Calculated properties

Q: What does rev-vdW-DF2 give for CuInTe2 (Pm)?
A: The lowest zone-centre optic mode frequency (negative when imaginary) is 18.57 cm-1.

Q: What does EAM (force field) give for Au7Ag2 (P-31m, trigonal)?
A: The lowest zone-centre optic mode frequency (negative when imaginary) is 45.62 cm-1.

Q: What does GGA-PBEsol give for Ca2AsH (P4/nmm)?
A: The lowest zone-centre optic mode frequency (negative when imaginary) is 91.73 cm-1, the mean high-frequency relative permittivity is 8.999 and the long-wavelength index of refraction (isotropic average) is 3.000.

Task: estimate the PET-OMat-S (machine-learned potential) result for Ti3Ru5 (P4/mmm, tetragonal).
Answer: lowest zone-centre optic mode frequency (negative when imaginary) 43.18 cm-1

Q: What does GGA-PBEsol give for La2Ru4GeSb3 (P-4m2)?
A: The lowest zone-centre optic mode frequency (negative when imaginary) is 52.30 cm-1.

Task: estimate the r²SCAN result for Ga6O (R-3m, rhombohedral).
Answer: lowest zone-centre optic mode frequency (negative when imaginary) 59.99 cm-1

Task: estimate the GFN1-xTB (tight binding) result for an atomically thin sheet of TiSSe (in-plane uniaxial ε = +4%, ⊥ shortest lattice translation).
Answer: lowest zone-centre optic mode frequency (negative when imaginary) 143.8 cm-1

Q: What does rVV10 give for C6H8Cl2N2Ni (P2/c)?
A: The lowest zone-centre optic mode frequency (negative when imaginary) is 33.50 cm-1.

Q: What does GGA-PBEsol give for Pd2CdAuZn (Cmcm, orthorhombic)?
A: The lowest zone-centre optic mode frequency (negative when imaginary) is 59.16 cm-1.

Task: estimate the MACE-MPA-0 (machine-learned potential) result for TiW8 (I4/mmm, tetragonal).
Answer: lowest zone-centre optic mode frequency (negative when imaginary) 122.7 cm-1

Task: estimate the r²SCAN result for Lu3ZrAs4 (Cmmm, orthorhombic).
Answer: lowest zone-centre optic mode frequency (negative when imaginary) 79.25 cm-1

Q: What does SevenNet-0 (machine-learned potential) give for LiSr2RuO6 (I4/m, tetragonal)?
A: The lowest zone-centre optic mode frequency (negative when imaginary) is 64.89 cm-1.

Q: What does DFT-LDA give for CS14 (R-3m, rhombohedral) (6 GPa)?
A: The lowest zone-centre optic mode frequency (negative when imaginary) is 51.66 cm-1.

Q: What does GGA-PBEsol give for Mg6TiSe8 (Fm-3m, cubic)?
A: The lowest zone-centre optic mode frequency (negative when imaginary) is 29.44 cm-1.

Task: estimate the MACE-MPA-0 (machine-learned potential) result for YAl3O6 (R-3).
Answer: lowest zone-centre optic mode frequency (negative when imaginary) 112.3 cm-1

Task: estimate the r²SCAN result for M-carbon (C).
Answer: lowest zone-centre optic mode frequency (negative when imaginary) 486.3 cm-1

Q: What does GGA-PBEsol give for MgZn2Bi2 (P-3m1, trigonal)?
A: The lowest zone-centre optic mode frequency (negative when imaginary) is 32.87 cm-1.

Task: estimate the SevenNet-l3i5 (machine-learned potential) result for Nb2Pt (I4/mcm, tetragonal).
Answer: lowest zone-centre optic mode frequency (negative when imaginary) -53.46 cm-1

Q: What does PET-MAD-S 1.6 (machine-learned potential) give for Cd3Zn3Se5Te (P3m1, trigonal)?
A: The lowest zone-centre optic mode frequency (negative when imaginary) is 23.72 cm-1.

Q: What does PET-OMat-S (machine-learned potential) give for NbFe2Ni5 (I4/mmm, tetragonal)?
A: The lowest zone-centre optic mode frequency (negative when imaginary) is 96.94 cm-1.

Q: What does GGA-PBEsol give for UReB3 (P6_3/mmc, hexagonal) ((0001) in-plane biaxial strain of +3.6%, no out-of-plane cell relaxation)?
A: The lowest zone-centre optic mode frequency (negative when imaginary) is 117.6 cm-1.

Task: estimate the MACE-MPA-0 (machine-learned potential) result for FeCo3Al2 (P4/mmm, tetragonal).
Answer: lowest zone-centre optic mode frequency (negative when imaginary) 147.5 cm-1

Task: estimate the PET-OMat-S (machine-learned potential) result for Sc4RhCu2Al (R-3m).
Answer: lowest zone-centre optic mode frequency (negative when imaginary) 74.75 cm-1

Task: estimate the MACE-MPA-0 (machine-learned potential) result for MgZrIrAl (F-43m).
Answer: lowest zone-centre optic mode frequency (negative when imaginary) 119.1 cm-1